Calculated properties

ZnGeO3 [Pnma, No. 62], Te at the Zn position (TeZn), 1 out of 8 by r2SCAN+rVV10 -> calculated width of the largest electronic gap close to EF 2.078 eV, calculated occupied-unoccupied gap 2.078 eV
orthorhombic ZnCu2SiS4 by HSE -> calculated width of the largest electronic gap close to EF 2.644 eV, calculated occupied-unoccupied gap 2.644 eV; vs measured: band gap = 3.04 eV (orthorhombic, wurtzite-derived)
Cd6S5Se [C222, No. 21], neutral missing Cd atom (VCd) (next to 4 S), simulation box of 24 atoms by r2SCAN+D3(BJ)-ATM (remark: doubtful: the moment doesn't fit the electron count, so bands are partly filled on this k-mesh) -> calculated width of the largest electronic gap close to EF 1.472 eV, calculated occupied-unoccupied gap 0.000 eV
CaBa2F6 [Immm, No. 71], Sr at the Ba position (SrBa), 1 out of 8 by DD-r2SCANH -> calculated width of the largest electronic gap close to EF 11.69 eV, calculated occupied-unoccupied gap 11.69 eV
ZnGePAs [I212121, No. 24], B at the Ge position (BGe), 1 out of 8 by HSE -> calculated width of the largest electronic gap close to EF 1.623 eV, calculated occupied-unoccupied gap 0.000 eV
Li5GaS4 [P21/m] by optB88-vdW -> calculated width of the largest electronic gap close to EF 2.884 eV, calculated occupied-unoccupied gap 2.884 eV
ordered Sn0.25Ge0.75O2 [C2/m, No. 12], neutral O self-interstitial (O_i), simulation box of 36 atoms by M11 -> calculated width of the largest electronic gap close to EF 9.753 eV, calculated occupied-unoccupied gap 9.753 eV
Pt5Ti5Ge3Si2 [Cm, No. 8] by HSE -> calculated width of the largest electronic gap close to EF 1.656 eV, calculated occupied-unoccupied gap 1.656 eV
Ca2SCl2 [R-3m, No. 166], Se at the S position (SeS), 1 out of 7 by LDA -> calculated width of the largest electronic gap close to EF 3.383 eV, calculated occupied-unoccupied gap 3.383 eV
orthorhombic SiSe2 [Ibam], Pt substituting for Si, 1 in 12 by r2SCAN+rVV10 -> calculated width of the largest electronic gap close to EF 0.900 eV, calculated occupied-unoccupied gap 0.900 eV; vs measured: undoped SiSe2 (phase not stated): band gap = 2.4 eV
Zn3HgCd2Se6 [P3m1, No. 156], neutral H interstitial defect (H_i), simulation box of 36 atoms by HSE -> calculated width of the largest electronic gap close to EF 0.682 eV, calculated occupied-unoccupied gap 0.000 eV
AlGaPSb [P-4m2, No. 115] by PBEsol+D3(BJ) -> calculated width of the largest electronic gap close to EF 0.372 eV, calculated occupied-unoccupied gap 0.372 eV
stannite SnZnCu2Se4 by HSE03 (remark: doubtful) -> calculated width of the largest electronic gap close to EF 0.527 eV; vs measured: SnZnCu2Se4 (kesterite, I-4): band gap = 1.0 eV (approximate value)
HgCd7S2Se6 [P3m1, No. 156], neutral missing Cd atom (VCd) (site 2 of 3), simulation box of 32 atoms by r2SCAN+D3(BJ) (remark: doubtful: the moment doesn't fit the electron count, so bands are partly filled on this k-mesh) -> calculated width of the largest electronic gap close to EF 1.025 eV, calculated occupied-unoccupied gap 0.000 eV
ZrCl2I2 [P2/c, No. 13], Br at the Cl position (BrCl), 1 out of 12 by LDA -> calculated width of the largest electronic gap close to EF 2.028 eV, calculated occupied-unoccupied gap 2.028 eV
CaB2SnO6 [R-3, No. 148] by HSE -> calculated width of the largest electronic gap close to EF 5.881 eV, calculated occupied-unoccupied gap 5.881 eV
Sn2ZrS2Se4 [P3m1, No. 156], Pb at the Sn position (PbSn) (next to 3 S and 3 Se), 1 out of 8 by HSE06+D3(BJ) (remark: doubtful) -> calculated width of the largest electronic gap close to EF 0.511 eV
CsRbMgSn [Amm2], As substituting for Sn (site 1 of 2), 1 in 8 by r2SCAN+D3(BJ)-ATM -> calculated width of the largest electronic gap close to EF 0.330 eV, calculated occupied-unoccupied gap 0.000 eV
trigonal NbLiO3, Zn at the Li position (ZnLi), 1 out of 8 by HSE -> calculated width of the largest electronic gap close to EF 4.296 eV, calculated occupied-unoccupied gap 0.000 eV; vs measured: undoped NbLiO3 (trigonal, R3c): band gap = 4.0 eV
Ge2AlTaO6, two-dimensional (2D) nanosheet by HSE -> calculated width of the largest electronic gap close to EF 3.922 eV, calculated occupied-unoccupied gap 3.922 eV
rhombohedral TiBaO3 [R3m, No. 160], Co at the Ti position (CoTi), 1 out of 9 by GGA-PBEsol -> calculated width of the largest electronic gap close to EF 1.212 eV, calculated occupied-unoccupied gap 0.379 eV; vs measured: undoped TiBaO3 (tetragonal perovskite): band gap = 3.2 eV (approximate value)
ZnCd2SeTe2 [P3m1, No. 156] by vdW-DF -> calculated width of the largest electronic gap close to EF 0.287 eV, calculated occupied-unoccupied gap 0.287 eV
MnNaCs2H6 [P-3m1, No. 164], neutral missing H atom (VH), simulation box of 30 atoms by HSE (remark: doubtful) -> calculated width of the largest electronic gap close to EF 1.976 eV
Ca4TiN4 [P-1] by GGA-PBEsol -> calculated width of the largest electronic gap close to EF 1.563 eV, calculated occupied-unoccupied gap 1.563 eV